- MoPt2-type VPt₂(010) slab, 3.8 Å film: DFT-LDA density of states within about 0.2 eV of the Fermi energy 2.011 states/eV per atom